DFT results

| formula | space group | case | experimental value | method | result |
|---|---|---|---|---|---|
| Ni4PtMn | Cmmm | uniaxially strained by +1.5% along [100] | - | r2SCAN+rVV10 | mean density of states in a window of roughly ±0.2 eV centred on E_F 0.724 states/eV per atom; DOS spin polarization near E_F -50.09 %; maximum spin magnetic moment on a single atom 3.812 μB |
| Ga2AuLa | R-3m | -3% (0001) biaxial strain | - | r2SCAN+SOC | mean density of states in a window of roughly ±0.2 eV centred on E_F 0.460 states/eV per atom; average v_F 5.954 10⁵ m/s; strain energy 22.93 meV/atom; mean in-plane normal stress in the tension-positive convention -5.813 GPa |
| 1T-VSe2 | - | +1.6% (0001) biaxial strain | - | DFT-PBEsol | mean density of states in a window of roughly ±0.2 eV centred on E_F 0.586 states/eV per atom; average v_F 2.335 10⁵ m/s; DOS spin polarization near E_F 20.52 %; maximum spin magnetic moment on a single atom 0.847 μB |
| Au | - | - | plasma energy = 8.9 eV (Drude fit with constant interband permittivity) | r2SCAN+D4 | mean density of states in a window of roughly ±0.2 eV centred on E_F 0.269 states/eV per atom; average v_F 14.28 10⁵ m/s; unscreened plasma energy averaged over polarisation directions 9.181 eV; direction-averaged ρλ 8.440 10⁻¹⁶ Ω m² |
| Co2YB2 | Fddd | - | - | WC | mean density of states in a window of roughly ±0.2 eV centred on E_F 0.469 states/eV per atom |
| Al2ZnCuAu2Hf2 | P-4m2 | - | - | DFT (r2SCAN) | mean density of states in a window of roughly ±0.2 eV centred on E_F 0.318 states/eV per atom |
| ScZrP2 | R-3m | - | - | hybrid DFT (HSE06) | mean density of states in a window of roughly ±0.2 eV centred on E_F 0.326 states/eV per atom; average v_F 7.335 10⁵ m/s |
| Pt2ZrS2Se4 | P3m1 | +1.5% shear deformation between [11-20] and [1-100] | - | rVV10 | mean density of states in a window of roughly ±0.2 eV centred on E_F 0.142 states/eV per atom; strain energy 0.778 meV/atom; shear stress component 0.748 GPa |
| Cd2Zr | Fddd | in the ZrSn2 lattice | - | DFT (LDA) | mean density of states in a window of roughly ±0.2 eV centred on E_F 1.134 states/eV per atom |
| GaCuNb4C2 | P-6m2 | - | - | hybrid DFT (HSE06) | mean density of states in a window of roughly ±0.2 eV centred on E_F 0.329 states/eV per atom |
| Ni2CuAgO4 | P-6m2 | - | - | AM05+SOC | mean density of states in a window of roughly ±0.2 eV centred on E_F 0.612 states/eV per atom; maximum spin magnetic moment on a single atom 0.564 μB; largest orbital moment magnitude on any atom 0.047 μB |
| CuCa2O3 | Immm | - | - | PBEsol+U | mean density of states in a window of roughly ±0.2 eV centred on E_F 0.115 states/eV per atom |
| Ga2AlAs2Sb5 | R3m | - | - | DFT-PBEsol | mean density of states in a window of roughly ±0.2 eV centred on E_F 0.140 states/eV per atom |
| Ag5Au | P4/mmm | - | - | DFT (LDA) | mean density of states in a window of roughly ±0.2 eV centred on E_F 0.281 states/eV per atom |
| SnPbSi | P3m1 | on the lattice of SnGeSi | - | hybrid DFT (HSE06) | mean density of states in a window of roughly ±0.2 eV centred on E_F 0.114 states/eV per atom |
| CoPt2 | Immm | on the lattice of RhPt2 | - | r2SCAN-L | mean density of states in a window of roughly ±0.2 eV centred on E_F 0.903 states/eV per atom; average v_F 3.683 10⁵ m/s; DOS spin polarization near E_F -41.57 %; maximum spin magnetic moment on a single atom 2.085 μB |